Q: What does r²SCAN give for the (21-30) surface of Hf3Ta2Si3N (P63/mcm)?
A: The surface energy is 2.43 J/m2.

Q: What does r²SCAN give for MnAs2O6 (P-31m)?
A: The bulk modulus is 155 GPa.

Q: What does r2SCAN+rVV10 give for Cs2(SH)(SeH) (P42/m)?
A: The shear modulus is 11 GPa and the Young's modulus is 27 GPa.

Task: estimate the r²SCAN result for AcTh3Ru4 (Pm).
Answer: density 11.98 g/cm³, energy above competing phases 54 meV/atom, cohesive energy 6.21 eV/atom and states at Fermi level 0.64 per eV per atom

Task: estimate the r²SCAN result for AgGaSi3H2Br3 (P-1).
Answer: density 3.68 g/cm³, energy above competing phases 51 meV/atom and cohesive energy 3.17 eV/atom

Task: estimate the HSE result for Ca3BiCuTi3O12 (P1).
Answer: calculated least direct gap 1.99 eV

Task: estimate the r²SCAN result for YSi3 (P-6m2).
Answer: calculated band gap 0.00 eV

Q: What does GGA-PBEsol give for LuZrN2 (Pmma)?
A: The volume is 12.3 Å³/atom.

Q: What does r²SCAN give for the (1-11) face of Mg8MoSn7Sb15Te (P1)?
A: The surface energy is 0.49 J/m2.

Q: What does HSE give for Ba2SbN3 (Cmc21)?
A: The calculated band gap is 2.25 eV.

Task: estimate the r2SCAN+rVV10 result for Sn3(BO3)4 (R-3).
Answer: net moment 0.00 μB/atom

Task: estimate the r2SCAN+U result for Al3VO6 (R-3).
Answer: volume 8.9 Å³/atom

Q: What does r²SCAN give for Cu3WAsSe3 (R3m)?
A: The density is 6.49 g/cm³ and the cohesive energy is 4.06 eV/atom.

Task: estimate the r²SCAN result for YbNiH3 (Pm-3m).
Answer: energy of formation -0.55 eV/atom

Task: estimate the r²SCAN result for the (100) surface of CsGaTiO4 (Pna21) (remark: may be polar).
Answer: surface energy 1.27 J/m2

Q: What does GGA-PBEsol give for SrCaY8Th2C15 (P2/m)?
A: The volume is 16.3 Å³/atom.

Q: What does r2SCAN0 give for BiMg16Si7O31F (Cm)?
A: The energy above competing phases is 108 meV/atom.

Q: What does r²SCAN give for the (111) face of RuGaAl (Fdd2) (remark: may be polar)?
A: The surface energy is 2.01 J/m2.

Q: What does r²SCAN give for Y3InSbAsTe2 (R3m)?
A: The bulk modulus is 44 GPa.

Task: estimate the GGA-PBEsol result for the (100) surface of Ti5Ga2 (P21/m).
Answer: work function 3.51 eV

Q: What does r²SCAN give for the (010) face of NbGaSi (Cmcm)?
A: The adsorption energy of whole H2 in r2SCAN is -0.14 eV.

Q: What does r2SCAN+rVV10 give for NaLiCd2Al2F12 (I41/acd)?
A: The volume is 11.6 Å³/atom.

Task: estimate the HSE result for Ca2MgWO6 (R3).
Answer: net moment 0.00 μB/atom

Q: What does r2SCAN+rVV10 give for the (101) face of Tl3VO4 (Imm2)?
A: The surface energy is 0.46 J/m2.

Task: estimate the r²SCAN result for Rb2GeO3 (Cmc21).
Answer: energy above competing phases 26 meV/atom

Q: What does r²SCAN give for Ru2Al2Si (I4/mmm)?
A: The bulk modulus is 212 GPa.

Q: What does r²SCAN give for the (010) face of LuHfTaN4 (P21/c)?
A: The surface energy is 1.67 J/m2.

Q: What does r2SCAN+D4 give for BiSbO2S (P21/c)?
A: The bulk modulus is 35 GPa.

Q: What does HSE give for TlZn2IrSe4 (P-3m1)?
A: The calculated band gap is 1.30 eV.

Q: What does r²SCAN give for Ni12Pt12Si22BAs (P1)?
A: The shear modulus is 83 GPa and the Young's modulus is 217 GPa.

Task: estimate the r2SCAN+rVV10 result for GeSi4H2Br (C2/m).
Answer: volume 20.1 Å³/atom

Q: What does r²SCAN give for the (001) face of YNi4P4 (P4/mmm) (remark: on (001), nearest to P)?
A: The barrier to splitting gaseous H2S in r2SCAN is 0.22 eV, the barrier to splitting adsorbed H2S in r2SCAN is 0.34 eV and the transition-state energy for splitting H2S in r2SCAN is 0.22 eV.